a TiN(001)/P4mm-BaTiO3(001)/TiN(001) capacitor under short-circuit boundary conditions (17 cation planes thick, ending in TiO2, rock-salt TiN strained to fit the film, abrupt single-domain model, planes counted from the interface that the polarization points away from) was studied in r²SCAN+rVV10 (remark: not checked against measurements; the electrode is strained by up to 6.1%), where its layer-projected DOS at the Fermi energy, cation layer 13 equals 0.46 per eV per cation, its layer-projected DOS at the Fermi energy, cation layer 14 equals 0.0063 per eV per cation, its layer-projected DOS at the Fermi energy, cation layer 15 equals 0.49 per eV per cation, its layer-projected DOS at the Fermi energy, cation layer 16 equals 0.0048 per eV per cation and its layer-projected DOS at the Fermi energy, cation layer 17 equals 0.18 per eV per cation.
a shorted capacitor of tetragonal (P4mm) KNbO3 (001) between Ru-ended RuAl(001) electrodes (17 cation planes thick, ending in KO, CsCl-type RuAl strained to fit the film, abrupt single-domain model, planes counted from the interface that the polarization points away from) was studied in r²SCAN+rVV10 (remark: not checked against measurements; the electrode is strained by up to 5.8%), where its layer-projected DOS at the Fermi energy, cation layer 13 equals 0.00089 per eV per cation, its layer-projected DOS at the Fermi energy, cation layer 14 equals 0.082 per eV per cation, its layer-projected DOS at the Fermi energy, cation layer 15 equals 0.0029 per eV per cation, its layer-projected DOS at the Fermi energy, cation layer 16 equals 0.32 per eV per cation and its layer-projected DOS at the Fermi energy, cation layer 17 equals 0.032 per eV per cation.
a tetragonal P4mm BaTiO3(001) ferroelectric capacitor with Pt(001) electrodes under short-circuit boundary conditions (13 cation planes thick, ending in BaO, fcc Pt strained to fit the film, abrupt single-domain model, planes counted from the interface that the polarization points away from) was studied in r²SCAN+rVV10 (remark: not checked against measurements), where its layer-projected DOS at the Fermi energy, cation layer 13 equals 0.019 per eV per cation.
Within r²SCAN+rVV10, a tetragonal P4mm PbTiO3(001) ferroelectric capacitor with Pt(001) electrodes under short-circuit boundary conditions (17 cation planes thick, ending in PbO, fcc Pt strained to fit the film, abrupt single-domain model, with Ca in place of all the outermost cations at its top interface, polarized toward the top interface, planes counted from the interface that the polarization points away from) (remark: not checked against measurements) is found to have a layer-projected DOS at the Fermi energy, cation layer 13 of 0.00097 per eV per cation, a layer-projected DOS at the Fermi energy, cation layer 14 of 0.15 per eV per cation, a layer-projected DOS at the Fermi energy, cation layer 15 of 0.00093 per eV per cation, a layer-projected DOS at the Fermi energy, cation layer 16 of 0.078 per eV per cation and a layer-projected DOS at the Fermi energy, cation layer 17 of 0.026 per eV per cation.
Within r²SCAN+rVV10, a tetragonal BaTiO3(001) film (space group P4mm) between two short-circuited SrO-terminated SrRuO3(001) electrodes (17 cation planes thick, ending in TiO2, cubic perovskite SrRuO3 strained to fit the film, abrupt single-domain model, with Al in place of all the outermost cations at its top interface, polarized toward the top interface, planes counted from the interface that the polarization points away from) (remark: not checked against measurements) is found to have a layer-projected DOS at the Fermi energy, cation layer 13 of 0.00013 per eV per cation, a layer-projected DOS at the Fermi energy, cation layer 14 of 5.7e-05 per eV per cation, a layer-projected DOS at the Fermi energy, cation layer 15 of 0.0030 per eV per cation, a layer-projected DOS at the Fermi energy, cation layer 16 of 0.0032 per eV per cation and a layer-projected DOS at the Fermi energy, cation layer 17 of 0.0021 per eV per cation.
Within r²SCAN+rVV10, a short-circuited capacitor of tetragonal P4mm PbTiO3(001) with Ir-terminated IrAl(001) electrodes (17 cation layers, PbO-terminated, CsCl-type IrAl strained to match the film, abrupt interfaces, single domain, layers numbered from the interface the polarization points away from) (remark: not checked against measurements; the electrode is strained by up to 8.3%) is found to have a layer-projected DOS at the Fermi energy, cation layer 13 of 3.5e-05 per eV per cation, a layer-projected DOS at the Fermi energy, cation layer 14 of 0.00084 per eV per cation, a layer-projected DOS at the Fermi energy, cation layer 15 of 0.0013 per eV per cation, a layer-projected DOS at the Fermi energy, cation layer 16 of 0.024 per eV per cation and a layer-projected DOS at the Fermi energy, cation layer 17 of 0.054 per eV per cation.
a tetragonal PbTiO3(001) film (space group P4mm) between two short-circuited RuO2-terminated SrRuO3(001) electrodes (21 cation planes thick, ending in PbO, cubic perovskite SrRuO3 strained to fit the film, abrupt single-domain model, planes counted from the interface that the polarization points away from) was studied in r²SCAN+rVV10 (remark: not checked against measurements), where its layer-projected DOS at the Fermi energy, cation layer 13 equals 8e-08 per eV per cation, its layer-projected DOS at the Fermi energy, cation layer 14 equals 2.4e-06 per eV per cation, its layer-projected DOS at the Fermi energy, cation layer 15 equals 1.2e-06 per eV per cation, its layer-projected DOS at the Fermi energy, cation layer 16 equals 5.6e-05 per eV per cation, its layer-projected DOS at the Fermi energy, cation layer 17 equals 5.2e-05 per eV per cation and its layer-projected DOS at the Fermi energy, cation layer 18 equals 0.0018 per eV per cation.
a tetragonal P4mm PbTiO3(001) ferroelectric capacitor with Cu(001) electrodes under short-circuit boundary conditions (17 cation planes thick, ending in PbO, fcc Cu strained to fit the film, abrupt single-domain model, planes counted from the interface that the polarization points away from) was studied in r²SCAN+rVV10 (remark: not checked against measurements; the electrode is strained by up to 8.7%), where its layer-projected DOS at the Fermi energy, cation layer 13 equals 0.00014 per eV per cation, its layer-projected DOS at the Fermi energy, cation layer 14 equals 0.0022 per eV per cation, its layer-projected DOS at the Fermi energy, cation layer 15 equals 0.0075 per eV per cation, its layer-projected DOS at the Fermi energy, cation layer 16 equals 0.043 per eV per cation and its layer-projected DOS at the Fermi energy, cation layer 17 equals 0.27 per eV per cation.
Within r²SCAN+rVV10, a tetragonal P4mm PbTiO3(001) ferroelectric capacitor with Al(001) electrodes under short-circuit boundary conditions (17 cation planes thick, ending in PbO, fcc Al strained to fit the film, abrupt single-domain model, planes counted from the interface that the polarization points away from) (remark: not checked against measurements) is found to have a layer-projected DOS at the Fermi energy, cation layer 13 of 0.00018 per eV per cation, a layer-projected DOS at the Fermi energy, cation layer 14 of 0.0028 per eV per cation, a layer-projected DOS at the Fermi energy, cation layer 15 of 0.0095 per eV per cation, a layer-projected DOS at the Fermi energy, cation layer 16 of 0.049 per eV per cation and a layer-projected DOS at the Fermi energy, cation layer 17 of 0.23 per eV per cation.
a tetragonal P4mm BaTiO3(001) ferroelectric capacitor with Ir(001) electrodes under short-circuit boundary conditions (17 cation planes thick, ending in TiO2, fcc Ir strained to fit the film, abrupt single-domain model, planes counted from the interface that the polarization points away from) was studied in r²SCAN+rVV10 (remark: not checked against measurements), where its layer-projected DOS at the Fermi energy, cation layer 13 equals 0.17 per eV per cation, its layer-projected DOS at the Fermi energy, cation layer 14 equals 0.0028 per eV per cation, its layer-projected DOS at the Fermi energy, cation layer 15 equals 0.28 per eV per cation, its layer-projected DOS at the Fermi energy, cation layer 16 equals 0.0080 per eV per cation and its layer-projected DOS at the Fermi energy, cation layer 17 equals 0.14 per eV per cation.
a tetragonal P4mm BaTiO3(001) ferroelectric capacitor with V(001) electrodes under short-circuit boundary conditions (16 cation planes thick, ending in TiO2 below and BaO above, bcc V strained to fit the film, abrupt single-domain model, polarized away from the top interface, reached by spontaneous reversal from the opposite polarity, planes counted from the interface that the polarization points away from) was studied in r²SCAN+rVV10 (remark: not checked against measurements; the electrode is strained by up to 5.9%), where its layer-projected DOS at the Fermi energy, cation layer 13 equals 0.0033 per eV per cation, its layer-projected DOS at the Fermi energy, cation layer 14 equals 0.23 per eV per cation, its layer-projected DOS at the Fermi energy, cation layer 15 equals 0.0080 per eV per cation and its layer-projected DOS at the Fermi energy, cation layer 16 equals 0.85 per eV per cation.
Within r²SCAN+rVV10, a shorted capacitor of tetragonal (P4mm) KNbO3 (001) between Ag(001) electrodes (16 cation planes thick, ending in NbO2 below and KO above, fcc Ag strained to fit the film, abrupt single-domain model, polarized toward the top interface, reached by spontaneous reversal from the opposite polarity, planes counted from the interface that the polarization points away from) (remark: not checked against measurements) is found to have a layer-projected DOS at the Fermi energy, cation layer 13 of 0.00013 per eV per cation, a layer-projected DOS at the Fermi energy, cation layer 14 of 2.3e-05 per eV per cation, a layer-projected DOS at the Fermi energy, cation layer 15 of 0.0027 per eV per cation and a layer-projected DOS at the Fermi energy, cation layer 16 of 0.012 per eV per cation.
a shorted capacitor of tetragonal (P4mm) PbZr0.5Ti0.5O3 (001) between MoO2-ended SrMoO3(001) electrodes (17 cation planes thick, ending in PbO, ordered alloy, cubic perovskite SrMoO3 strained to fit the film, abrupt single-domain model, planes counted from the interface that the polarization points away from) was studied in r²SCAN+rVV10 (remark: not checked against measurements), where its layer-projected DOS at the Fermi energy, cation layer 13 equals 0.011 per eV per cation, its layer-projected DOS at the Fermi energy, cation layer 14 equals 0.35 per eV per cation, its layer-projected DOS at the Fermi energy, cation layer 15 equals 0.019 per eV per cation, its layer-projected DOS at the Fermi energy, cation layer 16 equals 0.56 per eV per cation and its layer-projected DOS at the Fermi energy, cation layer 17 equals 0.043 per eV per cation.
a shorted capacitor of tetragonal (P4mm) PbTiO3 (001) between TiN(001) electrodes (17 cation planes thick, ending in TiO2, rock-salt TiN strained to fit the film, abrupt single-domain model, planes counted from the interface that the polarization points away from) was studied in r²SCAN+rVV10 (remark: not checked against measurements; the electrode is strained by up to 8.1%), where its layer-projected DOS at the Fermi energy, cation layer 13 equals 0.62 per eV per cation, its layer-projected DOS at the Fermi energy, cation layer 14 equals 0.0063 per eV per cation, its layer-projected DOS at the Fermi energy, cation layer 15 equals 0.58 per eV per cation, its layer-projected DOS at the Fermi energy, cation layer 16 equals 0.0052 per eV per cation and its layer-projected DOS at the Fermi energy, cation layer 17 equals 0.041 per eV per cation.
a tetragonal P4mm PbTiO3(001) ferroelectric capacitor with Pd(001) electrodes under short-circuit boundary conditions (17 cation planes thick, ending in TiO2, fcc Pd strained to fit the film, abrupt single-domain model, planes counted from the interface that the polarization points away from) was studied in r²SCAN+rVV10 (remark: not checked against measurements), where its layer-projected DOS at the Fermi energy, cation layer 13 equals 0.00062 per eV per cation, its layer-projected DOS at the Fermi energy, cation layer 14 equals 0.00050 per eV per cation, its layer-projected DOS at the Fermi energy, cation layer 15 equals 0.025 per eV per cation, its layer-projected DOS at the Fermi energy, cation layer 16 equals 0.022 per eV per cation and its layer-projected DOS at the Fermi energy, cation layer 17 equals 0.15 per eV per cation.
Within r²SCAN+rVV10, a tetragonal KNbO3(001) film (space group P4mm) between two short-circuited SrO-terminated SrMoO3(001) electrodes (17 cation planes thick, ending in NbO2, cubic perovskite SrMoO3 strained to fit the film, abrupt single-domain model, planes counted from the interface that the polarization points away from) (remark: not checked against measurements) is found to have a layer-projected DOS at the Fermi energy, cation layer 13 of 0.66 per eV per cation, a layer-projected DOS at the Fermi energy, cation layer 14 of 0.0071 per eV per cation, a layer-projected DOS at the Fermi energy, cation layer 15 of 0.43 per eV per cation, a layer-projected DOS at the Fermi energy, cation layer 16 of 0.0046 per eV per cation and a layer-projected DOS at the Fermi energy, cation layer 17 of 0.38 per eV per cation.